{"formula": "parallel-plate capacitor of wurtzite-type Al₀.₈₆Sc₀.₁₄N(0001) with both Ta(111) plates grounded", "case": "8 cation layers, cation-ordered alloy with the minority species in zigzag chains, body-centered cubic Ta strained into lattice match with the film, sharp-interface monodomain model", "xc": "TASK on r2SCAN+rVV10 geometries", "remark": "not checked against measurements; an electrode reconstructed", "out-of-plane electric field in the film (negative when opposite to the polarization) [MV/cm]": -0.1}
{"formula": "Ru(0001)/P21/c-HfO₂(001)/Ru(0001) heterostructure in short circuit", "case": "8 cation planes thick, clamped to the polar phase's lattice, twofold axis a along the polar phase's long axis, hcp Ru strained to fit the film, abrupt single-domain model", "xc": "PBEsol on r2SCAN+rVV10 geometries", "remark": "not checked against measurements; the electrode is strained by up to 6.4%", "through-thickness electric field in the film (absolute value) [MV/cm]": 0.0}